Calculated properties

We ran RPBE at r²SCAN's lattice on Cu on Ga's site next to N on As's site in zinc-blende GaAs (space group F-43m) (charge -2, C3v symmetry) and found that its N–Ga separation averaged over 3 neighbours of the defect's nitrogen atom (64-site supercell, single-k-point sampling) is 2.003 Å.